First-principles data

[DFT-r2SCAN] Nb2ZnBa3O9 (space group No. 164): formation energy from the elements = -3.0 eV per atom
[DFT-r2SCAN] Zn3CuRh2Hf3 (space group No. 189): copper electric field gradient (Vzz) = 2.43 ×10²¹ V/m², ηQ(Cu) = 0.00, absolute value of the nuclear quadrupole coupling constant of copper = 12.9 MHz, highest zero-field quadrupole resonance frequency of the Cu nuclei = 6.47 MHz, zinc electric field gradient (Vzz) = 2.22 ×10²¹ V/m², ηQ(Zn) = 0.85